| crystal | symmetry | theory | result |
|---|---|---|---|
| Ir1 Nb1 Ti2 | P42/mmc | r2SCAN | DOS at the Fermi level 0.72 per eV per atom |
| IrPdBi6 | R-3 | r2SCAN+rVV10 | DOS at the Fermi level 0.51 per eV per atom |
| Ba3 O9 Tl4 | R3 | r2SCAN | electron DOS mass mde 0.29 m_0; effective density of states in the conduction band at 300 K 4e+18 cm⁻³; energy of the next conduction band above the lowest one 2.24 eV; hole mass 1.8 m_0; mh* (DOS) 7.4 m_0; 300 K effective density of valence-band states NV 5e+20 cm⁻³ |
| Y2RhGe2 | C2/m | r2SCAN | average Bader volume per Y atom 16.0 Å3; average Bader volume per Rh atom 23.0 Å3; average Bader volume per Ge atom 24.0 Å3 |
| Ga1 O1 Sc3 | Cmcm | r2SCAN | interband part of Im ε(ω) at a photon energy of 0.5 eV 31; interband part of Im ε(ω) at a photon energy of 0.75 eV 23; interband part of Im ε(ω) at a photon energy of 1 eV 19; interband part of Im ε(ω) at a photon energy of 1.25 eV 16; interband part of Im ε(ω) at a photon energy of 1.5 eV 15; interband part of Im ε(ω) at a photon energy of 2 eV 13 |
| Gd2 O14 S1 Te4 | P-1 | r2SCAN | electron occupation of the 5p subshell per tellurium atom 1.9; VBM-referenced center of mass of the occupied Te 5p partial DOS -4.04 eV; electron occupation of the 3p subshell per sulfur atom 1.2; VBM-referenced center of mass of the occupied S 3p partial DOS -6.16 eV; electron occupation of the 2p subshell per oxygen atom 4.9; VBM-referenced center of mass of the occupied O 2p partial DOS -2.54 eV |
| YCo5Ga7 | Imm2 | r2SCAN | DOS at the Fermi level 0.44 per eV per atom |
| Hf1 In1 Ti1 Zn1 | P4mm | r2SCAN | E_f -0.23 eV per atom |